{"compound": "W-doped Ir Σ5 (210)[001] symmetric tilt grain boundary (fcc)", "system": "substitutional at an Ir site 1.8 Å from the GB plane, one solute per 0.83 nm²", "method": "r2SCAN meta-GGA", "remark": "this method missed its lab check", "solute binding energy relative to a substitutional site in bulk Ir, negative if bound [eV]": 0.16}